First-principles data

CsNaHgS₂ (#67); r2SCAN+rVV10; enthalpy of formation -1.01 eV atom⁻¹
CsInHfF₆ (#149); r2SCAN+SOC; SOC-induced valence-band spin splitting 6 meV; energy separation of the spin-split conduction bands 0.00 meV
Tl₄WF₇ (#12); HSE06; calculated band-gap energy 1.81 eV
Sr2YCu2CrO8 (P4/mmm); r2SCAN+U; shortest Cr–O bond length 1.79 angstrom; shortest Cu–O bond length 1.92 angstrom; shortest Y–O bond length 2.39 angstrom; shortest Sr–O bond length 2.71 angstrom
BaNiAs₂ (#42); r2SCAN; average Bader charge of Ba 1.29 e; average Bader charge of Ni 0.05 e; average Bader charge of As -0.67 e
LiLaOTe (P4/nmm); r2SCAN shifted to the HSE06 gap; direct optical absorption onset E_onset at 1 μm⁻¹ 3.34 eV; calculated optical absorption onset relative to E_g 0.39 eV; direct optical absorption onset E_onset at 10 μm⁻¹ 3.82 eV; direct optical absorption coefficient α at λ = 589 nm 0.00 per μm; limiting efficiency of a 0.5-micrometre-thick solar cell based on the direct absorption spectrum 1.8 %
Ba₂Ir₃AgSn₄ (#115); r2SCAN; PDOS(E_F) of barium 5d orbitals per eV per atom of Ba 0.63; PDOS(E_F) of iridium 5d orbitals per eV per atom of Ir 0.86; PDOS(E_F) of silver 4d orbitals per eV per atom of Ag 0.081; PDOS(E_F) of tin 5s orbitals per eV per atom of Sn 0.055; PDOS(E_F) of tin 5p orbitals per eV per atom of Sn 0.57
MgPd₅Au₆ (#71); r2SCAN; density of states at the Fermi level with spin-orbit coupling 0.31 per eV per atom
Sr2PdTiO6 (P21/c); HSE06; calculated band-gap energy 2.36 eV
Mn₂RhAu₆ (#12); r2SCAN; elastic modulus c46 3.3 GPa
PbCuInCl₆ (#163); r2SCAN+rVV10; average QTAIM atomic volume of Pb 24.6 Å^3; average QTAIM atomic volume of Cu 11.9 Å^3; average QTAIM atomic volume of In 13.7 Å^3; average QTAIM atomic volume of Cl 29.2 Å^3
FeNi (#227); r2SCAN; magnetization 1.82 T; Fermi-level spin polarization -67 % [measured: FeNi (Fm-3m): saturation magnetisation = 1.6 T (nominal composition, typical value)]
Tl₂SeOF₄ (#63); r2SCAN+rVV10; V_zz at the Se nucleus -50.2 ×10²¹ V/m²; EFG asymmetry (Se) 0.00; V_zz at the O nucleus 14.8 ×10²¹ V/m²; EFG asymmetry (O) 0.01; unsigned quadrupole coupling constant (QCC) of O 9.19 MHz; highest ν_NQR(O) 2.76 MHz
Eu₂ZnP₂ (#36); r2SCAN; reflectance at 450 nm 35 %; reflectance at 550 nm 31 %; reflectance at 633 nm 28 %; reflectance at 650 nm 28 %
Sc₂HfSb₃ (#139); r2SCAN+rVV10; 3d-projected electron count per Sc site in the occupied bands 1.9; mean energy of the filled scandium 3d states measured from the Fermi level -2.61 eV; 5d-projected electron count per Hf site in the occupied bands 3.0; mean energy of the filled hafnium 5d states measured from the Fermi level -3.18 eV; 5s-projected electron count per Sb site in the occupied bands 1.6; mean energy of the filled antimony 5s states measured from the Fermi level -10.04 eV
PbUF₆ (#225); r2SCAN+U; magnetic moment 0.25 Bohr magnetons per atom